Simulation summary

CoCrTi2 (P4/mmm, no. 123), (1 1 0) slab, slab thickness = 10.4 Å
functional: DFT (r2SCAN)
remark: doubtful
surface energy: 1.80 J/m²

MgNi4Sc (F-43m, no. 216), Ni-site Mn (Mn_Ni), 1 of 16 replaced
functional: DFT (PBEsol)
density of states within about 0.4 eV of the Fermi level: 0.778 states/eV per atom
spin polarisation near the Fermi level: -2.58 %
net spin moment of the cell: 3.661 μB
largest spin moment on one atom: 2.650 μB

CGeSiSn (Pmc21, no. 26)
functional: HISS
density of states within about 0.4 eV of the Fermi level: 0.015 states/eV per atom

As2HfNi2 (P-3m1, no. 164), (11-20) slab, slab thickness = 3.9 Å
functional: DFT (r2SCAN)
surface energy: 1.18 J/m²

AlCaGa2InIr (Pmma, no. 51), (0 0 1) slab, slab thickness = 21.3 Å
functional: SevenNet-l3i5 (machine-learned potential)
surface energy: 0.50 J/m²

N2Ta2Ti3Zr3 (Fmmm, no. 69)
functional: DFT (r2SCAN)
mean distance from Zr to its 2 nearest neighbours: 2.271 Å

Cu3La3Ni (P-1, no. 2), Cu-site Pt (Pt_Cu) (next to 2 Cu), 1 of 12 replaced
functional: mBEEF
density of states within about 0.4 eV of the Fermi level: 0.716 states/eV per atom

Al3Mn2Ni (P4/mmm, no. 123), (1 0 1) slab, slab thickness = 8.0 Å
functional: HISS
density of states within about 0.2 eV of the Fermi level: 0.289 states/eV per atom
spin polarisation near the Fermi level: 2.93 %
largest spin moment on one atom: 4.397 μB

MoNbW4 (Amm2, no. 38)
functional: r2SCAN+SOC
density of states within about 0.2 eV of the Fermi level: 0.391 states/eV per atom

AlNi6Te2 (Cm, no. 8), neutral Al self-interstitial (Al_i), cell size N_atoms = 36
functional: DFT (r2SCAN)
remark: doubtful: a label or description may not fit the structure that was computed
density of states within about 0.4 eV of the Fermi level: 0.652 states/eV per atom

Br2K2ORb2 (I4/mmm, no. 139), neutral K self-interstitial (K_i), pure-element reservoirs, 35-atom supercell
functional: r2SCAN+D3(BJ)-ATM
remark: doubtful
formation energy: 1.62 eV

Cs2Fe2I7Te (P1, no. 1), middle impurity pair
functional: WC
remark: not the ground state; doubtful: it includes the strain energy of another functional's geometry
interaction energy of the pair (negative for attraction): -0.655 eV